First-principles data

*C2H5 → *C2H4 + *H on Al3Ta(110) (Al-terminated) / harmonic transition-state theory on RPBE//rev-vdW-DF2 / log10 of the forward rate constant in s⁻¹ at 200 °C 0.0 / log10 of the forward rate constant in s⁻¹ at 300 °C 2.2 / log10 of the forward rate constant in s⁻¹ at 400 °C 3.8 / lg(k_rev/s⁻¹) at 300 °C, site-normalised, unit coverages 9.8
monoclinic HfO2 (space group P21/c), Al on Hf's site next to Sn on Hf's site, charge -1 / r2SCAN (remark: such values missed their lab check) / initial-state O 1s core-level binding energy shift relative to the pristine crystal for an atom 0.7 Å from the defect center -0.32 eV / initial-state O 1s core-level binding energy shift relative to the pristine crystal for an atom 2.2 Å from the defect center -0.40 eV / initial-state O 1s core-level binding energy shift relative to the pristine crystal for an atom 2.3 Å from the defect center -0.44 eV / initial-state O 1s core-level binding energy shift relative to the pristine crystal for an atom 2.4 Å from the defect center 0.17 eV / average change in oxygen 1s binding energy from its perfect-crystal value for 2 atoms 2.9 Å from the defect center (initial-state approximation) 0.03 eV / O 1s binding energy shift from the defect-free crystal in the initial-state approximation, for one atom 3.1 Å from the defect centre (lower value of 2 site types at this distance) -0.50 eV